Calculated properties

| Compound | Method | Remark | Result |
|---|---|---|---|
| NbN on nitride planes Al·Al·Al·Al·Al·Al·Al·In·Al·Al·Al·Al on GaN at −0.3% strain | DFT-PBEsol | planes in order from the GaN | sheet density 11.5 10¹²/cm²; least buckling of a nitride plane 0.57 Å; depth of the electron gas 13.4 Å; subband splitting 0.321 eV |
| HfN on nitride planes Al·Al·Al·Al·Al·Al·Al·Al·Al·Al·Al·Al on GaN at −1% strain, In in channel plane 4 | LDA | planes in order from the GaN | sheet density 44.7 10¹²/cm²; mean barrier height 1.36 eV; least buckling of a nitride plane 0.55 Å; depth of the electron gas 7.34 Å; subband splitting 1.03 eV |
| TiC on nitride planes Al·Al·Al·Al·Al·Al·Al·Al·Al·Al on GaN at −2% strain, Al in channel plane 6 | PBE | planes in order from the GaN | sheet density 3.95 10¹²/cm²; mean barrier height 2.31 eV; least buckling of a nitride plane 0.61 Å; depth of the electron gas 21.1 Å; subband splitting 0.313 eV |
| TiN on nitride planes Al·Al·Al·Al·Al·Al·Al·Al·Al·Al·Al·Ga·Ga·Ga on GaN at −1% strain, In in channel plane 2 | LDA | planes in order from the GaN | sheet density 24.6 10¹²/cm²; least buckling of a nitride plane 0.56 Å; depth of the electron gas 3.44 Å; subband splitting 0.951 eV |
| TaC on nitride planes Al·Al·Al·Al·Al·Al·Al·Al·Al·Al on GaN at −2.2% strain, In in channel plane 4 | LDA | planes in order from the GaN | sheet density 15.1 10¹²/cm²; mean barrier height 2.28 eV; least buckling of a nitride plane 0.58 Å; depth of the electron gas 7.82 Å; subband splitting 1.19 eV |
| NbC on nitride planes Al·Al·Al·Al·Al·Al·Al·Al·Al·Al·Al·Al on GaN at −2% strain, In in channel plane 5 | PBE | planes in order from the GaN | sheet density 21.0 10¹²/cm²; mean barrier height 2.06 eV; least buckling of a nitride plane 0.61 Å; depth of the electron gas 10.3 Å; subband splitting 0.968 eV |